Computed values

formula  symmetry  method  result
Mo3(P2O7)2  P1  r²SCAN+U  V/N 13.1 A^3/atom
InScTe2  R-3m  r2SCAN meta-GGA  density ρ 5.59 g cm⁻³; E_hull (compound itself excluded from the hull) 25 meV per atom; cohesive energy (E_coh) 3.74 eV/atom; electronic DOS g(EF) 0.10 per eV per atom